AlB4N5 [I-4] / PET-MAD-S 1.6 (machine-learned potential) / C44 329.9 GPa / ν (Hill average) 0.198 / Vickers hardness HV from an empirical formula 41.24 GPa / polycrystalline longitudinal elastic wave velocity vl 14.40 km/s / vt (polycrystal) 8.838 km/s / Debye temperature ΘD from the average sound velocity 1544 K
rhombohedral VCo3Ge3Si [R3] / PET-OMat-S (machine-learned potential) / C44 72.50 GPa / ν (Hill average) 0.306 / polycrystalline longitudinal elastic wave velocity vl 5.695 km/s / vt (polycrystal) 3.012 km/s / Debye temperature ΘD from the average sound velocity 428.7 K
tetragonal CoCu4 [P42/m] / EAM (force field) / C44 83.48 GPa / ν (Hill average) 0.321 / polycrystalline longitudinal elastic wave velocity vl 4.784 km/s / vt (polycrystal) 2.459 km/s / Debye temperature ΘD from the average sound velocity 361.2 K
rhombohedral Mg3Cu2In2 [R-3m] / MACE-MPA-0 (machine-learned potential) / C44 20.58 GPa / ν (Hill average) 0.359 / polycrystalline longitudinal elastic wave velocity vl 3.714 km/s / vt (polycrystal) 1.743 km/s / Debye temperature ΘD from the average sound velocity 216.5 K
trigonal Fe7Al2 [P-3m1] / PET-OMat-S (machine-learned potential) / C44 59.57 GPa / ν (Hill average) 0.294 / polycrystalline longitudinal elastic wave velocity vl 5.885 km/s / vt (polycrystal) 3.181 km/s / Debye temperature ΘD from the average sound velocity 464.9 K
trigonal Ti3Mo3CN2 [P31m] / PET-OMat-S (machine-learned potential) / C44 67.73 GPa / ν (Hill average) 0.305 / polycrystalline longitudinal elastic wave velocity vl 7.027 km/s / vt (polycrystal) 3.725 km/s / Debye temperature ΘD from the average sound velocity 535.2 K
LuInO3 [R3c], on the lattice of LuBiO3 / MACE-MPA-0 (machine-learned potential) / C44 41.54 GPa / ν (Hill average) 0.232 / polycrystalline longitudinal elastic wave velocity vl 4.299 km/s / vt (polycrystal) 2.540 km/s / Debye temperature ΘD from the average sound velocity 336.9 K
Cd2Zn5S5Se2 [R3m] / Stillinger-Weber (force field) / C44 32.86 GPa / ν (Hill average) 0.300 / polycrystalline longitudinal elastic wave velocity vl 5.195 km/s / vt (polycrystal) 2.774 km/s / Debye temperature ΘD from the average sound velocity 329.1 K
tetragonal FeCo2Ge [P4/mmm] / MACE-MPA-0 (machine-learned potential) / C44 134.2 GPa / ν (Hill average) 0.336 / polycrystalline longitudinal elastic wave velocity vl 5.886 km/s / vt (polycrystal) 2.929 km/s / Debye temperature ΘD from the average sound velocity 430.5 K
tetragonal Li2CaGeSe4 [I-42m] / PET-OMat-S (machine-learned potential) / C44 16.85 GPa / ν (Hill average) 0.316 / polycrystalline longitudinal elastic wave velocity vl 3.735 km/s / vt (polycrystal) 1.938 km/s / Debye temperature ΘD from the average sound velocity 225.4 K
trigonal Mg2SnTe3 [P-3m1] / r²SCAN / C44 32.13 GPa / ν (Hill average) 0.255 / polycrystalline longitudinal elastic wave velocity vl 3.989 km/s / vt (polycrystal) 2.286 km/s / Debye temperature ΘD from the average sound velocity 247.5 K
tetragonal CaMgSn2Al [I-4m2] / MACE-MPA-0 (machine-learned potential) / C44 0.87 GPa / ν (Hill average) 0.438